Computed values

crystal	symmetry	system	functional	result
AlOF	Cmcm	-	DFT (r2SCAN)	shear modulus 67 GPa; Young's modulus 171 GPa
BaRe4B4	P42/n, tetragonal	-	DFT (r2SCAN)	shear modulus 113 GPa; Young's modulus 292 GPa
Zr2NiAs2	P63/mmc, hexagonal	-	phonons alone in r2SCAN, at 300 K	mean free path of electrons at 300 K in r2SCAN 11.8 nm
CaCuOI2	C2/m	no spin	r2SCAN+rVV10	density 4.77 g/cm³; cohesive energy 3.65 eV/atom
Nd2BiO2	P-3m1	-	r2SCAN+rVV10, from the Fermi surface	mean plasma frequency 3.70 eV
Ta2WB2(201) surface	P4/mbm, tetragonal	-	DFT (r2SCAN)	surface energy 3.39 J/m²
Sr9As4O3	Cmc21, orthorhombic	without spin polarization	r2SCANh	energy of formation -1.98 eV per atom
Hf2TiN	Immm, orthorhombic	-	DFT (r2SCAN)	volume 16.2 Å³ per atom